First-principles data

tetragonal Sr2PtAuAl12 [I4/mmm, No. 139] by HSEsol+SOC → volume per atom 19.8 Å^3/atom